{"compound": "LiAlO2", "space_group": "Cmmm, #65", "method": "SevenNet-l3i5 (machine-learned potential)", "energy of formation [eV per atom]": -2.7, "expt.": "LiAlO2 (γ, P41212): formation enthalpy = -1188.7 kJ/mol (298.15 K, solution calorimetry)"}
{"compound": "NbZr2CGe2", "space_group": "I-4m2", "method": "DFT-PBEsol", "energy of formation [eV per atom]": 0.2}
{"compound": "CoGe2NiSi4", "space_group": "Pm, #6", "method": "DFT-PBEsol", "remark": "doubtful: it includes the strain energy of another functional's geometry", "energy of formation [eV per atom]": -0.1}
{"compound": "Na6TiCrO7", "space_group": "Pc, #7", "method": "PBE+U", "energy of formation [eV per atom]": -2.2}
{"compound": "ordered AlSe0.75S0.25", "space_group": "P3m1, #156", "method": "PBE+D3", "remark": "doubtful: it includes the strain energy of another functional's geometry", "energy of formation [eV per atom]": -0.8}
{"compound": "Zr2HfCN2", "space_group": "I4/mmm, #139", "method": "AM05", "remark": "doubtful: it includes the strain energy of another functional's geometry", "energy of formation [eV per atom]": -1.8}
{"compound": "GaAlNP", "space_group": "R3m, #160", "method": "r2SCAN+rVV10", "energy of formation [eV per atom]": -0.5}
{"compound": "Au2CuSn", "space_group": "P-6m2, #187", "method": "DFT (r2SCAN)", "energy of formation [eV per atom]": 0.1}
{"compound": "BaIn2Si2O8", "space_group": "P-3, #147", "method": "DFT-PBEsol", "energy of formation [eV per atom]": -2.4}
{"compound": "Li2ScInI6", "space_group": "Fm-3m, #225", "method": "DFT-PBE", "energy of formation [eV per atom]": -0.9}
{"compound": "SiRu", "space_group": "R-3m, #166", "method": "DFT-PBEsol", "energy of formation [eV per atom]": -0.5, "expt.": "SiRu (phase not stated): formation enthalpy = -67 kJ/mol (298 K)"}
{"compound": "Na4AgInH8", "space_group": "Cmmm, #65", "method": "DFT-PBE", "energy of formation [eV per atom]": 0.1}
{"compound": "NiMn2Se4", "space_group": "Fd-3m", "method": "SevenNet-l3i5 (machine-learned potential)", "energy of formation [eV per atom]": -0.4}
{"compound": "Mg10AlBi", "space_group": "C2", "method": "DFT-PBE", "energy of formation [eV per atom]": 0.0}
{"compound": "Sr2ZrSnO6", "space_group": "I4/m, #87", "method": "DFT (r2SCAN)", "energy of formation [eV per atom]": -3.1}
{"compound": "MoBiBr", "space_group": "P-6m2, #187", "method": "TPSS", "remark": "doubtful: it includes the strain energy of another functional's geometry", "energy of formation [eV per atom]": 0.2}